DFT results

[r²SCAN] rhombohedral LaNiO₃: energy to give off O2 = 3.54 eV per molecule, mass that the first step gives off as O2 = 3.3 %
[r2SCAN+U] BaSr₃Fe₄O₁₁ (space group No. 65) (remark: the crystal is unstable): energy to give off O2 = 1.39 eV per molecule
[r2SCAN+rVV10] CuFeO(AsO₄) (space group No. 15), species: O2: energy to give off O2 = 2.90 eV per molecule, mass that the first step gives off as O2 = 2.3 %
[r²SCAN] Cs3VO(CO3)(O2)2 (space group Cm) (remark: the crystal is unstable): energy to give off O2 = -0.57 eV per molecule